Computed values

- Ni2SiO4 (space group Fd-3m), (110) plane strained biaxially by +1.6%, remaining dimensions unchanged: rigid-ion Morse (force field) lowest zone-centre optic mode frequency (negative when imaginary) 141.4 cm-1
- Cs2RbRhCl6 (space group Fm-3m): r²SCAN lowest zone-centre optic mode frequency (negative when imaginary) 10.19 cm-1, average electronic part of the relative permittivity 2.916, orientationally averaged refractive index in the long-wavelength limit 1.708, birefringence n∥ − n⊥ relative to the optic axis 0.000
- Ti3In2 (space group R-3m): r²SCAN (remark: doubtful) lowest zone-centre optic mode frequency (negative when imaginary) 118.3 cm-1
- Ba2Ta2O7 (space group Imma), applied [001]–[010] shear of +1.2%: GGA-PBEsol lowest zone-centre optic mode frequency (negative when imaginary) -29.07 cm-1, average electronic part of the relative permittivity 4.997, orientationally averaged refractive index in the long-wavelength limit 2.236
- hcp Ir (space group P63/mmc), +2.4% biaxial strain in the (11-20) plane: PET-OMat-S (machine-learned potential) lowest zone-centre optic mode frequency (negative when imaginary) 90.87 cm-1
- PbSnS2 (space group R3m): LDA lowest zone-centre optic mode frequency (negative when imaginary) 53.54 cm-1
- AuCuCl6 (space group R-3): GGA-PBEsol lowest zone-centre optic mode frequency (negative when imaginary) 66.97 cm-1
- Ca3BPO3 (space group P63/mmc): GGA-PBEsol lowest zone-centre optic mode frequency (negative when imaginary) 80.93 cm-1, average electronic part of the relative permittivity 5.072, orientationally averaged refractive index in the long-wavelength limit 2.252, birefringence n∥ − n⊥ relative to the optic axis -0.132